First-principles data

[rev-vdW-DF2] the reaction Ni(tmeda)* → Ni(CH3N(CH3)CH2CHN(CH3)CH3)* + H* on Ni/Si-terminated NiSi(010) (axes b < a < c), tmeda: tetramethylethylenediamine (remark: this method puts whole depositions too far uphill): energy of reaction with all species adsorbed separately = -0.49 eV
[r²SCAN] amorphous InGaZnO_x (In/Ga/Zn molar ratio 1/1/4), O atom (bonded to 1 In, 1 Ga and 2 Zn; 2.51 Å from the defect) at an O vacancy (charge 0; the missing O was bonded to 2 Ga and 2 Zn; nearest metals Ga at 1.5 Å, Ga at 1.6 Å, Zn at 2.5 Å, Zn at 2.8 Å and Zn at 3.3 Å) (remark: not checked against measurements; a learned potential made the glass; includes a lasting rearrangement of the glass; with the core hole its sign may differ): initial-state ΔBE(O 1s) vs. the O mean in the defect-free film = 0.06 eV, change in the atom's initial-state O 1s binding energy on introducing the defect = 0.13 eV
[TASK on r²SCAN geometries] InGaZnO₄:V (R3m, 11.1% substitution on the Ga site, [V] = 1.4×10²¹ cm⁻³), crystal with separate Ga and Zn layers, neutral dopants in a periodic supercell, undoped r2SCAN lattice parameters, C_s site symmetry, without SOC (remark: not checked against measurements; another form is close in energy, and other methods may prefer it): VBM energy of the doped crystal relative to the pristine VBM, after alignment at the host cores = 0.041 eV, Bloch character retained by the valence band edge = 96 %, fraction of the valence band edge state on vanadium = 0.6 %, VBM spin splitting (minority − majority) = 0.017 eV, doping-induced conduction band edge shift (aligned at the host cores) = 0.123 eV, spectral weight retained by the conduction band edge = 97 %
[r²SCAN on HSE06 geometries] monoclinic hafnium(IV) oxide [P2₁/c], nearest-neighbor La_Hf–Cuᵢ pair, charge +1, spin 1/2, about C1 symmetry, nucleus: O with 1 Cu at 1.92 Å and 3 Hf at 2.13 to 2.21 Å, 1.92 Å from the atom with the most spin: nuclear quadrupole coupling constant of ¹⁷O = -3.48 MHz, spin-up minus spin-down electron count in the atom's Voronoi cell = 0.108 electrons